First-principles data

Within TASK, a Ta substitutional on Cr (site 3 of 3) in Ba5Cr5O14 (P-3m1, #164) (1 out of 5) (remark: not the ground state) is found to have a net spin moment of the cell of 11 μB and a largest spin moment on one atom of 3.057 μB. An In substitutional on Zn in stannite-type Cu2ZnSiS4 (1 out of 4) was studied in r²SCAN (remark: doubtful), where its net spin moment of the cell equals 0.111 μB and its largest spin moment on one atom equals 0.029 μB. A P substitutional on Se in chalcopyrite AgGaSe2 (I-42d, #122) (1 out of 16) was studied in r²SCAN, where its net spin moment of the cell equals 0.999 μB and its largest spin moment on one atom equals 0.262 μB. Within r²SCAN, a neutral I self-interstitial in CsLiI2 (P4/nmm, #129) (supercell of 64 atoms) is found to have a net spin moment of the cell of 1 μB and a largest spin moment on one atom of 0.439 μB. A Hg substitutional on Li in Li2O (Fm-3m, #225) (1 out of 32) was studied in r²SCAN, where its net spin moment of the cell equals 1 μB and its largest spin moment on one atom equals 0.147 μB. Within TASK, a Sn substitutional on Te in rocksalt PbTe (Fm-3m, #225) (1 out of 16) (remark: doubtful: the moment doesn't fit the electron count, so bands are partly filled on this k-mesh) is found to have a net spin moment of the cell of 1 μB and a largest spin moment on one atom of 0.300 μB. A Fe substitutional on vanadium in alpha-V2O5 (Pmmn, #59) (1 out of 8) was studied in r²SCAN+rVV10, where its net spin moment of the cell equals 3 μB and its largest spin moment on one atom equals 1.930 μB. Within optB88-vdW, a neutral Sc monovacancy in ScZnCrO4 (Imma, #74) (supercell of 28 atoms) (remark: doubtful) is found to have a net spin moment of the cell of 0.053 μB and a largest spin moment on one atom of 2.095 μB. A Cr substitutional on Mn in MnBiAsO5 (P-1, #2) (1 out of 4) was studied in GGA-PBEsol, where its net spin moment of the cell equals 1.002 μB and its largest spin moment on one atom equals 4.158 μB. Within HSE, Se substituting for Cl in UNCl (P4/nmm) (25% Se) is found to have a net spin moment of the cell of 7 μB and a largest spin moment on one atom of 1.968 μB. Re substituting for Zn (site 2 of 4) in 8H-ZnS (P63mc) (1 in 24) was studied in GGA-PBEsol (remark: doubtful: the moment doesn't fit the electron count, so bands are partly filled on this k-mesh), where its net spin moment of the cell equals 0.625 μB and its largest spin moment on one atom equals 0.244 μB. A neutral Xe interstitial defect in Y2NiF8 (C2/m, #12) (supercell of 33 atoms) was studied in TM, where its net spin moment of the cell equals 6 μB and its largest spin moment on one atom equals 1.744 μB.